| Crystal | Symmetry | System | Functional | Average nearest-neighbor outward relaxation at the defect site [angstrom] | Maximum change in position of a host atom [angstrom] |
|---|---|---|---|---|---|
| CaAg$_2$Cu$_9$ | C2/m | neutral Cu monovacancy (site 2 of 3), 36-atom supercell | DFT-r2SCAN | -0.005 | 0.192 |
| In4GaTe3Se2 | Cm | neutral Se vacancy (next to 3 Ga and 3 In), 30-atom cell | DFT-PBEsol | -0.314 | 0.647 |
| NbWRuCo5 | Pmm2 | neutral Co vacancy (site 2 of 5), 32-atom cell | DFT-r2SCAN | -0.005 | 0.089 |
| Cr$_8$Ru | I4/mmm | neutral Cr monovacancy (14-fold site), 27-atom supercell | DFT-r2SCAN | -0.005 | 0.027 |
| W2TiMoTe8 | P3m1 | neutral W vacancy (site 2 of 2), 36-atom cell | r2SCAN+rVV10 | -0.028 | 0.051 |
| ordered Sn$_{0.8}$Ge$_{0.2}$S$_{0.9}$Se$_{0.1}$ | P1 | neutral antisite Sn on the S sublattice (site 5 of 9), 40-atom supercell | DFT-PBEsol | 0.062 | 0.249 |
| ordered In$_{0.8}$Al$_{0.2}$P$_{0.2}$Sb$_{0.8}$ | Cm | neutral antisite Al on the In sublattice (site 4 of 4), 30-atom supercell | DFT-r2SCAN | -0.126 | 0.136 |
| Sr$_2$IrRh$_4$Sb$_3$ | P$\bar{4}$m2 | neutral antisite Ir on the Sb sublattice (4-fold site), 30-atom supercell | DFT-r2SCAN | 0.031 | 0.242 |
| LuTaN$_2$O | Pmc2$_1$ | neutral N monovacancy (site 1 of 3), 40-atom supercell | DFT-r2SCAN | 0.036 | 0.148 |
| MgAg$_3$ | C2/m | neutral antisite Mg on the Ag sublattice (site 3 of 3), 32-atom supercell | DFT-r2SCAN | 0.018 | 0.095 |
| Ga3AlNP3 | R3m | neutral P vacancy (site 3 of 3), 32-atom cell | DFT-r2SCAN | 0.035 | 0.191 |
| ordered Ga$_{0.4}$Al$_{0.6}$P$_{0.5}$Sb$_{0.5}$ | P1 | neutral Al monovacancy (site 4 of 6), 40-atom supercell | DFT-r2SCAN | -0.236 | 0.478 |